DFT results

| Compound | Symmetry | System | Theory | Remark | Electronic DOS in a window of about ±0.4 eV centered on the Fermi energy [states/eV per atom] |
|---|---|---|---|---|---|
| Mg3Y3Ir2Zn | P31m | - | HSE06 hybrid DFT | - | 0.527 |
| Nb₂Ta₃C₅ | Immm | neutral Ta vacancy (site 1 of 2), 50-atom supercell | BEEF-vdW | - | 0.309 |
| Al₆VTa | P4/mmm | Ge replacing Al (next to 8 Al and 4 V), x_Ge = 4.17% | SCAN | - | 0.244 |
| AuCa₂Sr₂ | C2/m | K replacing Sr, 1 out of 12 | DFT (PBEsol) | doubtful: the cells may differ in a second way, such as a distortion that only some of them made, so their differences needn't come from the stated change | 1.017 |
| GaY₄Mg₃ | P4/mmm | Ag replacing Mg (next to 6 Mg and 8 Y), 1 out of 12 | DFT (PBEsol) | - | 0.904 |
| IrMg₂Si₂ | P4/mbm | neutral Ir interstitial, 40-atom supercell | HSE12s | - | 0.162 |
| nickel monosilicide (NiSi) | Pmmn | - | r2SCAN meta-GGA | - | 0.260 |
| Al₂NiRu₄Ti | R3̄m | - | MS1 | - | 0.598 |